First-principles data

[r2SCAN] TlBa2TaO6 (space group I4/m): mean atoms-in-molecules (AIM) basin volume for Tl = 14.5 Å^3, mean atoms-in-molecules (AIM) basin volume for Ba = 22.6 Å^3, mean atoms-in-molecules (AIM) basin volume for Ta = 8.9 Å^3, mean atoms-in-molecules (AIM) basin volume for O = 13.5 Å^3
[r2SCAN] Pt5ZnBi (space group P4/mmm, No. 123): mean atoms-in-molecules (AIM) basin volume for Pt = 18.3 Å^3, mean atoms-in-molecules (AIM) basin volume for Zn = 9.7 Å^3, mean atoms-in-molecules (AIM) basin volume for Bi = 20.6 Å^3
[r2SCAN+U] Ba3FeGe5O14 (space group C2, No. 5): mean atoms-in-molecules (AIM) basin volume for Ba = 24.1 Å^3, mean atoms-in-molecules (AIM) basin volume for Fe = 9.8 Å^3, mean atoms-in-molecules (AIM) basin volume for Ge = 8.0 Å^3, mean atoms-in-molecules (AIM) basin volume for O = 15.3 Å^3
[r2SCAN] CeRu2Al10 (space group Cmcm, No. 63): mean atoms-in-molecules (AIM) basin volume for Ce = 20.5 Å^3, mean atoms-in-molecules (AIM) basin volume for Ru = 36.1 Å^3, mean atoms-in-molecules (AIM) basin volume for Al = 11.9 Å^3